DFT results

| Formula | Space group | Theory | Remark | Result |
|---|---|---|---|---|
| CoCs4Cu4F24MgSc | No. 10 | r2SCAN+U | the magnetic order is undecided | magnetic moment per atom 0.11 μB per atom |
| F6I3Sb | No. 5 | optB86b-vdW | - | density ρ 4.06 g cm⁻³; energy above the convex hull of competing phases 75 meV/atom |
| Fe4HfNb | No. 216 | r2SCAN | - | atomic volume 14.1 Å³ per atom |
| B4Fe3MnPd | No. 105 | r2SCAN | - | maximum spin polarization of the current over all directions 7 %; maximal altermagnetic spin-splitting energy 0.60 eV; average altermagnetic spin splitting 0.154 eV; E(lowest non-altermagnetic order) − E(lowest altermagnetic order) 4.1 meV per magnetic atom |